DFT results

With B3LYP-D4/C-PCM, we obtain for the second intermediate in the aqueous oxidation of the Ge-Si bond of Ge(SiH3)(OH)2-SiH3 (a cluster model of SiGe) by H2O2 (1 further explicit water, etchant at 1 mol/L, multistep oxidation; at this point: with the bond broken and nothing in its place) a d(Ge–Si) for the bond to the leaving group of 5.315 Å.
Calculations on a single gas-phase pair of neutral P and W atoms (energies in the center-of-mass system, classical scattering by the repulsive branch of the lowest state identified) with scalar-relativistic CCSD(T) (remark: not checked against measurements; less sure, as one determinant describes the pair poorly) yield a momentum-transfer cross section at 100 eV of 4.00 Å², a momentum-transfer cross section at 300 eV of 2.47 Å² and a momentum-transfer cross section at 1000 eV of 1.29 Å².